Simulation summary

harmonic transition-state theory on r2SCAN+rVV10//rev-vdW-DF2 run on the reaction Si3H8* → SiH3SiH2SiH2* + H* on Si-terminated Mo3Si(110) precovered with 3.0 CO per nm², 1.35 nm² cell (remark: the same calculation in rev-vdW-DF2 missed its lab check on clean surfaces' barriers) finished: log10 kb (s⁻¹ per site, unit coverages) at 300 °C = 10.5, log10 of the probability of reaction per impinging gas molecule at 300 °C, provided the layer does not block it = 0.0
optB88-vdW//rev-vdW-DF2 run on the reaction CHC(O)CCO* → CHC(C)O* + CO* on Ir(100) (remark: the same calculation in rev-vdW-DF2 missed its lab check) finished: activation energy (Ea) relative to the adsorbed reactant state = 0.41 eV
optB86b-vdW on r2SCAN geometries run on Ti2AlC (P63/mmc), Ir interstitial defect (Ir_i) (remark: not checked against measurements) finished: solution energy of Ir relative to bulk Ir = -0.29 eV
harmonic transition-state theory on rev-vdW-DF2 run on formation of Al(Me-amd)(C2H5)* and C2H5* from Al(Me-amd)(C2H5)2* at the Al/Ru-terminated (110) surface of RuAl, Me-amd: N,N'-dimethylacetamidinate (remark: this method missed its lab check on barriers) finished: base-10 logarithm of the forward reaction rate constant in s⁻¹ at 200 °C = 8.9, base-10 logarithm of the forward reaction rate constant in s⁻¹ at 300 °C = 9.5, base-10 logarithm of the forward reaction rate constant in s⁻¹ at 400 °C = 10.0, log10 kb (s⁻¹ per site, unit coverages) at 300 °C = 4.1, log10 of the reaction probability per incident gas molecule at 300 °C = 0.0
r2SCAN molecular dynamics run on N/Ru(0001) at a coverage of 1.3 atoms/nm², recoil ejection of N from the surface, kick along the outward normal to the N atom, which has 3 N-Ru bonds to the surface and is outermost, 0.76 nm² cell at 0 K, one trajectory after a recoil of 6.583 eV finished: local moment μ_N (within atomic spheres, t = 5.9 fs) = 0.00 Bohr magnetons, local moment μ_N (within atomic spheres, t = 13.69 fs) = 1.02 Bohr magnetons, local moment μ_N (within atomic spheres, t = 26.27 fs) = 1.64 Bohr magnetons, local moment μ_N (within atomic spheres, t = 42.99 fs) = 1.81 Bohr magnetons, local moment μ_N (within atomic spheres, t = 65.45 fs) = 1.89 Bohr magnetons
r2SCAN run on In-Zn-O in the amorphous phase (In:Zn at. ratio 5:1), In atom (bonded to 6 O; 3.50 Å from the defect) at an O vacancy (charge 0; the missing O was bonded to 4 In; nearest metals In at 1.9 Å, In at 2.3 Å, In at 2.5 Å, In at 2.7 Å and Zn at 3.1 Å) (remark: such values missed their lab check, which had only other elements; a learned potential made the glass; it may ionize in a larger cell) finished: ¹¹⁵In quadrupole coupling C_Q (eQV_zz/h) = -92 MHz, asymmetry ηQ of the quadrupole coupling tensor = 0.68
PBEsol run on α-cristobalite SiO2(101) with 4.9 single silanols per nm², band of the bend of OH bonded to Si (mixed with the Si-O stretch of OH bonded to Si; one mode per cell) at the reacting site after the step O-HfCl3* + H2Se → O-HfCl2(SeH)* + HCl (earlier: HfCl4 binds at O-H and loses Cl as HCl), 1.6 nm² cell (remark: not checked against measurements; the product may have lower forms) finished: IR band intensity per simulation cell (electric field along the surface normal) = 30 km/mol
PBE0-D3(BJ)//ωB97X-D3(BJ) run on the gas-phase ligand exchange PtF6 + SiH2I2 → PtF5I + SiH2FI (remark: not checked against measurements; strong spin-orbit coupling is left out) finished: ΔH_rxn at 298 K = -230.3 kJ mol⁻¹
DD-r2SCAN run on cubic Y2O3 (Ia-3), Hf on Y's site next to N on O's site, in its lowest form at each charge (remark: its two charges lie on unlike sites or axes; not checked against measurements) finished: (+/0) defect level above the top of the valence band = 2.88 eV, d(ET − EV)/dp, +1/0 level = -4 meV/GPa, ∂(E_CBM − ε(+1/0))/∂P = 33 meV/GPa
RPBE//rev-vdW-DF2 run on loss of one H from BH2OC(CH3)(CHC(CH3)(O))* to form BHOC(CH3)(CHC(CH3)(O))* and H* on molybdenum (321) (remark: a lower, chelated state may have been missed) finished: activation energy (Ea) relative to the adsorbed reactant state = 0.34 eV
DD-PBE0 run on Cl on O's site in amorphous In-Ga oxide (In:Ga = 1:1), at an O site originally bonded to Ga at 1.83 Å, In at 2.09 Å, In at 2.10 Å (remark: a learned potential made the glass; not checked against measurements; one site in one model; one of its charges may have a lower form; the ion has left its site, so it's more like an interstitial near a neutral vacancy; includes a lasting rearrangement of the glass) finished: (+/−) defect level below the bottom of the conduction band = -0.39 eV
HSE06 on r2SCAN+rVV10 geometries run on antipolar o-Hf0.5Zr0.5O2 (Pbca) with 6.25% of cation sites occupied by Mg and 6.25% by W, stress-free, one quasi-random Hf14Zr14Mg2W2O64 cell (remark: not checked against measurements) finished: calculated electronic band gap (counting any defect levels) = 3.99 eV
rev-vdW-DF2//r2SCAN+rVV10 run on hydroxylated bixbyite In2O3(111), with 3.4 bridging OH per nm², reaction O-InMe2* → O-In(CH2)* + CH4 (hydrogen transfer between ligands; following O-H* + InMe3 → O-InMe2* + CH4; the grafted In is bonded to one O and one OH of the surface), 1.78 nm² cell (remark: not checked against measurements; charge probably enters the slab's conduction band, so it's sensitive to the k-mesh and method) finished: reaction energy with products at infinite separation = 1.45 eV, reaction energy to the adsorbed products, before desorption = 1.33 eV, desorption energy of the gaseous product = 0.12 eV
r2SCAN molecular dynamics run on rearranged amorphous Si3N4 with F and NH, one impact of a neutral 25 eV Ne atom, incident along the normal, on a line that passes 1.77 Å from H 0.7 Å above the top and 1.30 Å from N at the top, slab at 0 K, depths below the host's highest atom, negative above it (remark: one trajectory, not a mean; a learned potential made the glass) finished: kinetic energy carried by the projectile 26.5 fs into the trajectory = 3.68 eV, kinetic energy carried by the projectile 36.4 fs into the trajectory = 5.45 eV, kinetic energy carried by the projectile 53.6 fs into the trajectory = 6.08 eV, kinetic energy carried by the projectile 70.6 fs into the trajectory = 5.83 eV, kinetic energy carried by the projectile 88.8 fs into the trajectory = 5.39 eV, kinetic energy carried by the projectile 106.4 fs into the trajectory = 5.66 eV
r2SCAN on r2SCAN+rVV10 geometries run on clean (111) surface of platinum, surface Pt atom (bonded to 9 Pt, and to F of the adsorbate; 0.1 Å above the adsorbate-free surface's top heavy atom; one of 2 alike) beside reacted F2 (split into 2 × F (on Pt)), coverage 0.94 per nm² (remark: other products may be lower) finished: ground-state QTAIM charge of Pt = 0.32 e, Bader atomic charge q(Pt) in the core-hole final state, hole charge counted = 0.30 e
r2SCAN run on amorphous indium gallium zinc oxide with an atomic ratio of In:Ga:Zn = 1:3:6, O atom (bonded to 1 Ga and 3 Zn; 3.66 Å from the defect) at interstitial H (charge -1; as H on metal; nearest metals In at 1.8 Å, Zn at 1.9 Å, Zn at 2.5 Å, Zn at 3.0 Å and Zn at 3.0 Å) (remark: not checked against measurements; a learned potential made the glass; usually not the lowest form at this charge; without the cell's charged background, about 0.2 eV higher per unit of positive charge; with the core hole its sign may differ) finished: initial-state chemical shift of the O 1s binding energy from its mean in the defect-free film = 0.36 eV, O 1s binding energy shift in the initial-state approximation, relative to the same atom without the defect = -0.09 eV
RPBE on r2SCAN geometries run on Na_Zr in a-Zr41Si11N48, mean over sites (remark: not checked against measurements; a learned potential made the glass; some hops don't start from their lowest state; some hops differ from the host atom's; sites were chosen for an easy hop of the host's atom) finished: vacancy binding energy, Eb, with a neighbouring Zr vacancy (positive if attractive) = -0.74 eV
r2SCAN-D4//ωB97X-D3(BJ) run on gas-phase electron-impact dissociative ionization ScCl2(NiPr2) + e⁻ → NiPr2⁺ (rearranged) + ScCl2 + 2e⁻ (remark: not checked against measurements) finished: thermodynamic threshold (T = 0 K) = 8.66 eV
HSE06 run on diamond cubic Si (Fd-3m), Te on Si's site next to Zn on Si's site, charge +1, spin 1/2, about Cs symmetry, nucleus: Te with 3 Si at 2.58 to 2.59 Å and 1 Zn at 2.69 Å, part of the defect, 3.94 Å from the atom with the most spin (remark: probably depends on the cell's size; the isotropic part lacks core polarization; in a test radical the isotropic part was over 25% off the all-electron value) finished: smallest-magnitude eigenvalue of the ¹²⁵Te hyperfine tensor A = 40.4 MHz, intermediate-magnitude principal value of the ¹²⁵Te hyperfine tensor = 56.7 MHz, ¹²⁵Te hyperfine coupling, principal component largest in absolute value = 59.9 MHz
r2SCAN+rVV10 run on rutile TiO2/ZrO2 (101) superlattice, 1 and 3 cation planes in turn, stress-free, space group Pc, the ideal rutile cell's axes (remark: not checked against measurements; undoped rutile TiO2 comes out much too soft) finished: mean polar off-centring of titanium along the a axis = 0.150 Å, mean polar displacement Δ_Ti along b = 0.000 Å, mean Ti polar displacement along the c axis = 0.076 Å
transition-state theory on r2SCAN+rVV10 run on bare Au(111), etch step CF4(g) → CF3 (on 1 Au) + F (on 3 Au) (CF4 breaking its C-F bond), 1.16 nm² cell (remark: not checked against measurements) finished: log10 of the pseudo-first-order rate constant in s⁻¹ per free site, from the gas at 1 Torr and 25 °C = -36.2, log10 of the pseudo-first-order rate constant in s⁻¹ per free site, from the gas at 1 Torr and 250 °C = -18.5, log10 of the pseudo-first-order rate constant in s⁻¹ per free site, from the gas at 1 Torr and 600 °C = -8.9, log10 of the rate constant (s⁻¹) from the adsorbed state at 25 °C = -29.8, log10 of the rate constant (s⁻¹) from the adsorbed state at 250 °C = -10.9, log10 of the rate constant (s⁻¹) from the adsorbed state at 600 °C = -0.8
r2SCAN + T-matrix run on alpha-Al2O3 (R-3c), Cu on Al's site, neutral, 2 unpaired electrons (remark: not checked against measurements; leaves out scattering by the defect's spin or reorientation) finished: lowest-lying phonon scattering resonance frequency, phase-shift derived, sharp or broad = 9.1 THz
binary-encounter-Bethe (BEB) theory on G0W0 levels//ωB97X-D3(BJ) run on gaseous Mn(CO)5, name: pentacarbonylmanganese (remark: not checked against measurements) finished: electron-impact ionization rate constant (Maxwellian EEDF, Te = 2 eV) = 5e-16 m³/s, electron-impact ionization rate constant (Maxwellian EEDF, Te = 3 eV) = 3.2e-15 m³/s, electron-impact ionization rate constant (Maxwellian EEDF, Te = 5 eV) = 1.9e-14 m³/s, electron-impact ionization rate constant (Maxwellian EEDF, Te = 10 eV) = 1.1e-13 m³/s
r2SCAN on r2SCAN+rVV10 geometries run on dimerized (100) face of Si0.5Ge0.5, each dimer carrying OH on its silicon atom and H on its germanium atom, with the OH groups zigzagging from side to side along the row, reacted SiH2I2 (split into H2ISi (on Ge) and I (on Si)), coverage 0.82 per nm² (remark: one random arrangement of the alloy; other products may be lower) finished: adsorption-induced vacuum level shift ΔE_vac (relative to the surface without adsorbate) = 0.32 eV
LAK on r2SCAN geometries run on amorphous In-Ga-Zn oxide (In:Ga:Zn = 3:2:1), In atom (bonded to 6 O; 3.46 Å from the defect) at an O vacancy with two H 2.1 and 4.1 Å away (charge +2; as one H on metal and a hydroxyl; the missing O was bonded to 1 In and 2 Ga; the metals nearest to the vacant site are Ga at 2.4 Å, In at 2.5 Å, Ga at 2.6 Å, In at 3.2 Å and In at 3.3 Å) (remark: such values missed their lab check, which had only other elements; a learned potential made the glass) finished: ¹¹⁵In quadrupole coupling C_Q (eQV_zz/h) = -308 MHz
HSE06 ΔSCF on r2SCAN+rVV10 geometries run on hydroxylated monoclinic ZrO2(-111), with 4.5 bridging OH per nm², surface Zr atom (bonded to 6 O, and to N of the adsorbate; 1.3 Å below the adsorbate-free surface's top heavy atom) beside the adsorbed product of the step O-H* + O-Hf(NMe2)3* → (O)2Hf(NMe2)2* + HNMe2 (earlier: Hf(NMe2)4 binds at O-H and loses NMe2 as HNMe2), coverage 0.75 per nm² (remark: its lab check passed, but had no case like this; the product may have lower forms; less sure for a transition metal in a compound) finished: EB(Zr 3d5/2) − EB(substrate Zr 3d5/2) = -0.12 eV
HISS run on Si dangling-bond defect backed by Ge, O and Si, one each, near the interface of HfO2/SiO2 on Si0.5Ge0.5(001) strained to Si, 0.7 Å into the Si0.5Ge0.5 from interface 1, the upper (001) face of Si0.5Ge0.5 against SiO2, total charge 0, reaction: Si-H → bare Si + H in a nearby bond (remark: one path at one site in one model; the same calculation in HSE06 missed its lab check) finished: activation energy of the forward reaction = 3.43 eV, reverse barrier = 0.95 eV, energy change of the reaction (products minus reactants) = 2.49 eV
r2SCAN run on Ga-Zn-O in the amorphous phase (Ga:Zn at. ratio 1:1), H on metal at an O vacancy holding one H (charge +1) (remark: such values missed their lab check, which had only other elements; a learned potential made the glass; some sites include a lasting rearrangement of the glass) finished: ²H C_Q magnitude (mean of 24 sites) = 0.071 MHz, min abs(C_Q) for ²H over 24 sites = 0.047 MHz, largest absolute ²H quadrupole coupling constant C_Q among 24 sites = 0.106 MHz, 1σ spread in the magnitude of C_Q(²H) across 24 sites = 0.014 MHz, mean ²H abs(C_Q), 11 sites bonded to 1 Ga and 1 Zn = 0.073 MHz, mean abs(C_Q) of ²H over 6 sites coordinated by 2 Zn = 0.074 MHz
r2SCAN run on indium monophosphide, Mg-Sn pair (Mg_In–Sn_In), charge 0, atom: Mg with 4 P at 2.50 to 2.55 Å, part of the defect finished: Mg Bader charge q (ground state) = 1.55 e
ωB97M-V//ωB97X-D3(BJ) run on reactant complex (RC) for the ligand-exchange reaction WO(CH3)3F + Al(CH3)3 → WO(CH3)4 + Al(CH3)2F in the gas phase, singlet (remark: not checked against measurements) finished: H_rel (298 K, separated reactants as zero) = -82.3 kJ mol⁻¹
optB86b-vdW on r2SCAN geometries run on tantalum(IV) carbide (Fm-3m), Ir-for-C substitution (Ir_C), rich limits set by the pure elements or spontaneous vacancies, ignoring other compounds (remark: not checked against measurements) finished: solution energy of Ir under Ta-rich conditions, relative to bulk Ir = 4.30 eV, solution energy of Ir under C-rich conditions, relative to bulk Ir = 4.90 eV
optB86b-vdW on r2SCAN geometries run on copper (Fm-3m), Be solute (remark: the same calculation in r2SCAN missed its lab check on differences between solutes) finished: equilibrium vacancy-mechanism diffusion activation energy Q, measured from its lowest-energy site = 1.68 eV